First-principles data

Q: What does r2SCAN give for interstitial B diffusion in V₂N (vanadium nitride) (space group P3̄1m) (highest-energy transition state of (001) in-plane migration, B neighboring 6 V)?
A: The vibrational energy ħω of B in the fixed host (lower of two modes across the path) is 69 meV and the vibrational energy ħω of B in the fixed host (higher of two modes across the path) is 123 meV.

Q: What does r2SCAN give for the V_O–B complex in RuO₂ (ruthenium oxide) (space group P4₂/mnm) (B at a site neighboring 4 O) (remark: run without spin, though r2SCAN would give the crystal moments)?
A: The vibrational energy ħω of B in the fixed host (lowest of three modes) is 91 meV, the vibrational energy ħω of B in the fixed host (middle of three modes) is 103 meV and the vibrational energy ħω of B in the fixed host (highest of three modes) is 104 meV.

Task: estimate the r2SCAN result for interstitial B diffusion in Ta (space group Im3̄m) (at the highest-energy saddle point for 3D diffusion, B coordinated by 4 Ta).
Answer: vibrational energy ħω of B in the fixed host (lower of two modes across the path) 86 meV and vibrational energy ħω of B in the fixed host (higher of two modes across the path) 86 meV

Task: estimate the r2SCAN result for interstitial B diffusion in HfC (hafnium carbide) (space group Fm3̄m) (at the highest-energy saddle point for 3D diffusion, B coordinated by 2 C).
Answer: vibrational energy ħω of B in the fixed host (lower of two modes across the path) 124 meV and vibrational energy ħω of B in the fixed host (higher of two modes across the path) 134 meV

Q: What does r2SCAN give for interstitial B diffusion in Nb₄N₃ (niobium nitride) (space group I4/mmm) (on the way B takes a site of N and pushes that atom out, at the highest saddle for diffusion in three dimensions, B next to 6 Nb, host N displaced off the lattice sites)?
A: The vibrational energy ħω of B in the fixed host (lower of two modes across the path) is 63 meV and the vibrational energy ħω of B in the fixed host (higher of two modes across the path) is 121 meV.